Calculated properties

HSEsol predicts that a (010) slab of dibarium silicide (Ba2Si) in Pnma, no. 62 (7.9 Å film) has a computed energy gap of 0.23 eV.
WC predicts that Nb2HfSi2(101) surface in P4/mbm, no. 127 (10.8 Å film) has a density of electronic states g(E) within roughly 0.2 eV on either side of the Fermi level of 0.570 states/eV per atom.
HSE06 predicts that TlNb5 in Cmmm, no. 65 has a formation energy per atom of 0.04 eV atom⁻¹.
HSE06 gives a slab model of the (10-10) surface of Ir3Mg2Sb (about 8 Å thick (on the ordered crystal's own axes), with In for the outermost Mg) (remark: doubtful) a work function Φ of 4.41 eV.
r²SCAN+D3(BJ) gives a freestanding sheet of RhAg2Cl6 in R-3, no. 148 (1 layer) a density of electronic states g(E) within roughly 0.2 eV on either side of the Fermi level of 1.302 states/eV per atom.
optB88-vdW gives the neutral platinum vacancy in PtPdCaGe2 in I-4m2, no. 119 (25-atom cell, from the pure elements) an energy of formation of 1.11 eV.
r²SCAN+D3(BJ)-ATM predicts that tetragonal double perovskite strontium zinc tungstate(100) surface (11.1 Å film) has an E_vac − E_CBM of 3.08 eV.
PBEsol predicts that a (110) film of Hf2NbGa (about 7 Å thick, with Zn for the outermost Ga) (remark: doubtful) has a density of electronic states g(E) within roughly 0.2 eV on either side of the Fermi level of 0.941 states/eV per atom.
r2SCAN predicts that a neutral Fe vacancy (site 2 of 3) in Fe3Co3Pt2Ni2 in P4mm (40-atom cell, from the pure elements) has an energy of formation of 2.64 eV.
vdW-DF predicts that niobium replacing germanium in rutile germanium dioxide in P4_2/mnm, no. 136 (1 in 16) has a computed largest spacing between adjacent energy levels near the Fermi level of 1.724 eV and a computed energy gap between occupied and unoccupied states of 0.000 eV. In experiments on undoped GeO2 (rutile, P42/mnm), the optical gap is 5.35 eV (direct-allowed transition).
HSE06 gives P substituting for Te in Ga4SnSb2Te in I-42m (1 in 4) a substitutional energy of 0.68 eV.
HSE06 gives Ni5Rh3Ag in Fmm2, no. 42 a formation energy per atom of -0.01 eV atom⁻¹.
r²SCAN+D3(BJ) gives a freestanding sheet of Ge3As2P in C2/m, no. 12 (2 layers) an E_vac − E_CBM of 3.93 eV.
HSE06 predicts that a neutral Mn vacancy in CaMg2MnSe4 in Fmmm (32-atom cell, from the pure elements) (remark: doubtful: it includes the strain energy of another functional's geometry) has an energy of formation of 3.83 eV.
HISS+SOC predicts that TlAg2NaSe2(11-20) surface in P-3m1, no. 164 (8.9 Å film) has an ionization potential (IP) of 5.14 eV.
r2SCAN predicts that nitrogen replacing oxygen (site 2 of 2) in a sheet of molybdenum dichloride dioxide (MoO2Cl2) (1 in 8) has an E_vac − E_CBM of 7.53 eV.